formula & symmetry & case & functional & remark & result \\
\hline
epsilon-InSe & P-6m2 & Cr substituting for In (site 1 of 2), 6.25% Cr & BEEF-vdW & - & total magnetization of the cell 2.99 μB; highest spin magnetic moment among all atomic sites 3.192 μB \\
Ba3CaF8 & I4/mmm & neutral v_F, 24-atom simulation cell & PBEsol+D3 & doubtful & total magnetization of the cell 0.003 μB; highest spin magnetic moment among all atomic sites 0.000 μB \\
VPd3 & Pm-3m & Ag_V, 1 in every 8 substituted & DFT-r2SCAN & - & electronic density of states near the Fermi level (within about 0.4 eV) 0.896 states/eV per atom; spin polarization around the Fermi energy 45.91 %; highest spin magnetic moment among all atomic sites 1.771 μB \\
RuCo2Ga4 & I4/mmm & - & DFT-r2SCAN & - & computed energy band gap 0.00 eV \\
IrRh (110) & Pmmn & 11.0 Å slab & DFT-PBEsol & - & electronic density of states near the Fermi level (within about 0.2 eV) 1.251 states/eV per atom \\
CaZrIr2 & P4/mmm & neutral Ca-on-Zr antisite, 32-atom cell & DFT (LDA) & - & electronic density of states near the Fermi level (within about 0.4 eV) 0.383 states/eV per atom \\
WMoS2Se2 & - & Cl_S (next to 2 Mo and 1 W) in a sheet, 1 in every 12 substituted & SevenNet-0 (machine-learned potential) & - & energy of substitution 0.03 eV \\
WMo2Ga & P42/mmc & - & vdW-DF2 & - & volume per atom 16.4 Å³/atom \\
Sc2Pd3Sn2 (11-20) & R3m & 4.5 Å slab & DFT (LDA) & doubtful: it includes the strain energy of another functional's geometry & surface energy 1.47 J m⁻² \\
V5InB2 & Immm & - & DFT-r2SCAN & - & electronic density of states near the Fermi level (within about 0.4 eV) 0.551 states/eV per atom; Voigt–Reuss–Hill shear modulus 74.79 GPa; VRH-averaged elastic modulus E 196.5 GPa; VRH Poisson's ratio 0.314; longitudinal sound speed in the polycrystalline material 6.600 km/s; polycrystalline transverse sound velocity 3.438 km/s \\
TiHfCN & P4mm & Zr_Ti (next to 5 C and 1 N), 1 in every 12 substituted & DFT-r2SCAN & - & energy of substitution 0.01 eV \\
LiRuF6 & P312 & - & MS-B86bl & - & computed largest energy gap near the Fermi level 1.483 eV; computed HOMO-LUMO gap 1.483 eV \\
LaSc3Al4O12 & Im-3m & - & DFT-r2SCAN & - & direction-averaged hole mass mh (harmonic mean) 0.720 m0 \\
VGaO2 & R-3m & - & r²SCAN+rVV10 & - & E_f -1.93 eV/atom \\
CuAl2-type FeGe2 & - & Rh_Ge, 1 in every 16 substituted & DFT-HSE06 & doubtful: it includes the strain energy of another functional's geometry & energy of substitution -0.26 eV \\
WHfTe2S2 & Cm & - & rVV10 & doubtful: the cell and its end members may not have kept one structure & E_mix (ref. WHfTe4 and WHfS4, both Cm) -10.65 meV atom⁻¹ \\
MgZnSi2P4 & I-4 & Sn_P, 1 in every 16 substituted & DFT-HSE06 & - & energy of substitution 2.52 eV \\
Zr8In4Al3Ga & I4/mmm & - & DFT-PBEsol & - & electronic density of states near the Fermi level (within about 0.4 eV) 0.638 states/eV per atom; E_mix (ref. Zr2InAl and Zr2InGa, both P4/mmm) 1.831 meV atom⁻¹ \\
In8Te2Se3S3 & Cm & atomically thin sheet, 2 ML & r²SCAN+D3(BJ)-ATM & doubtful & ionization energy 5.53 eV \\
Ir2Si & Pnma & Ni_Si, 1 in every 8 substituted & DFT-PBEsol & - & energy of substitution 2.12 eV \\
ScGeSe3 & Cmc21 & - & vdW-DF-C09 & - & E_f -1.00 eV/atom \\
Pt2SSe3 & - & neutral Pt_Se (site 1 of 2) in a sheet, 24-atom simulation cell & DFT-HSE06 & - & out-of-plane distance between the outermost atoms 2.752 angstrom; average outward displacement of the defect's nearest neighbors 0.004 angstrom; maximum atomic displacement in the host lattice 0.033 angstrom \\
RhNi3Ge4 & Pm & neutral Ni vacancy (site 1 of 3), 32-atom cell, from the pure elements & DFT-HSE06 & doubtful: it includes the strain energy of another functional's geometry & E_form 1.67 eV \\
MgCd2Se3 & P1 & Bi substituting for Se (site 1 of 6), 1 in 12 & SevenNet-0+D3(BJ) (machine-learned potential) & - & energy of substitution 2.24 eV \\